Compound & Space group & Theory & Result \\
\hline
ordered Si1.5Ge0.5N2O & P1, no. 1 & r2SCAN+D3(BJ)-ATM & volume per atom 11.6 Å^3/atom \\
Ti5MoSb2 & P-4m2 & r2SCAN & E_form -0.41 eV/atom \\